Calculated properties

DFT-HSE06 predicts that the (10-11) surface of Ta7V6 (R-3m) (4.3 Å film) has a work function of 4.05 eV.

r²SCAN+rVV10 gives $\mathrm{Zn_{Nb}}$ in NbO (Pm$\bar{3}$m) (1 of 12 replaced) a density of states within about 0.4 eV of the Fermi level of 0.334 states/eV per atom.

DFT-HSE06 predicts that Fe$_{3}$MnPdPt (Pmm2) has a density of states within about 0.2 eV of the Fermi level of 0.332 states/eV per atom, a spin polarisation near the Fermi level of -40.86 % and a largest spin moment on one atom of 3.979 μB.

DFT-PBEsol predicts that BiBrCsI$_{5}$Sn (Cc) has a density of 5.074 g/cm³, a mean distance to the nearest neighbour of 3.057 Å, a lattice constant a of 7.885 Å, a lattice constant b of 13.89 Å, a lattice constant c of 14.09 Å and a β of the conventional cell of 94.88 °.

DFT-PBEsol gives the (100) face of Pb$_{5}$S$_{3}$SeTe (Imm2) (t$_{film}$ = 8.5 Å) an ionization potential of 4.25 eV.

DFT-PBEsol predicts that MoNb$_{3}$W$_{3}$ (Cm) has a density of states within about 0.4 eV of the Fermi level of 0.601 states/eV per atom.

DFT-PBEsol gives RbClF (I4/mmm) a volume of 24.2 Å³ per atom.

r²SCAN+SOC predicts that the (110) face of Ti$_{3}$W$_{2}$Zn (P4/mmm) (t$_{film}$ = 9.0 Å) has a work function of 4.72 eV.